Computed values

CoFeS4 (cobalt iron sulfide) in P21/c, monoclinic
functional: r2SCAN
magnetic moment: 0.17 μB/atom

In7AlP8 in F-43m, temperature: 300, grain: 1
functional: r2SCAN+rVV10
phonon thermal conductivity along the c axis at 300 K from r2SCAN Boltzmann transport calculations: 35.75 W m-1 K-1

defect chalcopyrite Ga2ZnTe4 in I-4, tetragonal
functional: r2SCANh
magnetic moment: 0.00 μB/atom

Zn3Se2S in Cc, temperature: 300, grain: 20, mass of: S, mass: 79.0
functional: Boltzmann equation in r2SCAN, with S's mass set to 79
κ_l,avg (300 K, BTE, r2SCAN, mass of one element modified): 16.89 W m-1 K-1
largest principal value of the r2SCAN BTE lattice thermal conductivity tensor at 300 K with the mass of one element artificially altered: 17.79 W m-1 K-1
lattice thermal conductivity along the least conductive direction at 300 K (BTE, r2SCAN, one element's atomic mass modified): 16.33 W m-1 K-1
κ_lat anisotropy ratio (max/min) at 300 K from the r2SCAN phonon BTE with mass substitution on a single element: 1.09
isotopically pure average lattice thermal conductivity at 300 K (r2SCAN, BTE, one element's mass changed): 17.68 W m-1 K-1
average phonon linewidth-to-frequency ratio at 300 K from the r2SCAN Boltzmann transport equation with the mass of one element modified: 0.90 %